Simulation summary

When TiTaCoAl5 in P4/mmm is calculated with HSE06 hybrid DFT (remark: not the ground state), the magnetic moment is 0.4 μB/atom.
When tetragonal FeMgNNi2 in P4/mmm is calculated with r2SCAN meta-GGA, the magnetic moment is 0.6 μB/atom.
We ran OFR2 on cubic Co2Si in Fm-3m (+2% isotropic strain within the (001) plane) and found that its magnetic moment is 0.2 μB/atom.
When trigonal Mn2Sb2Sr in P-3m1 (-1% isotropic strain within the (0001) plane) is calculated with HISS (remark: not the ground state; doubtful: it relaxed to a cell whose proportions differ from the given one's by over 8%), the magnetic moment is 2.0 μB/atom.
When L21 Co2FeGa (under biaxial strain of +2.4% in the (001) plane, other dimensions fixed) is calculated with optB86b-vdW, the magnetic moment is 1.3 μB/atom. Experimentally, unstrained Co2FeGa (Fm-3m) has a saturation moment per atom of 1.29 μB (at 4.2 or 5 K).
When tetragonal CoMn3Sn8 in P422 is calculated with GGA-PBEsol (remark: doubtful), the magnetic moment is 0.0 μB/atom.
When trigonal Cu2NiO2 in P-3m1 is calculated with PBEsol+U+SOC, the magnetic moment is 0.3 μB/atom.
When tetragonal AlFeLa2O6 in I4/m (under biaxial strain of +3% in the (001) plane, other dimensions fixed) is calculated with PBEsol+U (remark: not the ground state), the magnetic moment is 0.5 μB/atom.
When cubic GeTe8V4 in F-43m is calculated with r2SCAN meta-GGA, the magnetic moment is 0.6 μB/atom.
When CrBr2Cl in P1 is calculated with HSE06 hybrid DFT, the magnetic moment is 0.8 μB/atom.
When CrPb2 in P6222 is calculated with r2SCAN+rVV10 (remark: not the ground state), the magnetic moment is 1.4 μB/atom.
We ran HSE06 hybrid DFT on Zr6Cr3Ir2Au in Cmmm and found that its magnetic moment is 0.4 μB/atom.
When monoclinic Co10NbTi in C2/m is calculated with r2SCAN meta-GGA (remark: doubtful), the magnetic moment is 1.1 μB/atom.
When tetragonal Co2Sb2Zr in I4/mmm is calculated with PBEsol+SOC, the magnetic moment is 0.2 μB/atom.
We ran PBEsol+SOC on cubic CdMg2Nd in Fm-3m and found that its magnetic moment is 0.9 μB/atom.
When TiAgCu in I4mm is calculated with BEEF-vdW, the magnetic moment is 0.2 μB/atom.
We ran HSE12s on MoGeO2 in C2/m (on the lattice of MoSnO2) and found that its magnetic moment is 0.0 μB/atom.
When FeNi4 in Immm (-1.5% biaxial strain in the (100) plane) is calculated with WC, the magnetic moment is 1.0 μB/atom. As measured, unstrained FeNi4 (fcc, Fm-3m) has a saturation moment per atom of 1 μB (0 K).
We ran r2SCAN+rVV10 on Cs2CuF6K double perovskite (-0.8% isotropic strain within the (111) plane) and found that its magnetic moment is 0.2 μB/atom.
When trigonal C2Ga2Mn3V in P3m1 is calculated with HSE06 hybrid DFT, the magnetic moment is 1.1 μB/atom.
We ran DFT-LDA on rhombohedral Br6Cu2Mo in R-3 (+2.4% isotropic strain within the (0001) plane) and found that its magnetic moment is 0.2 μB/atom.
We ran GGA-PBEsol on rhombohedral Co3Fe in R-3m and found that its magnetic moment is 1.8 μB/atom.
We ran AM05 on monoclinic AlCr2N3Y6 in C2/m (remark: not the ground state) and found that its magnetic moment is 0.7 μB/atom.
When cubic Al2F6MoNa in Fm-3m is calculated with HSE06 hybrid DFT, the magnetic moment is 0.3 μB/atom.